[r2SCAN] B2 CoFe: calculated energy gap = 0.00 eV; vs experiment: CoFe (phase not stated): band gap = 0 eV (metallic, no gap)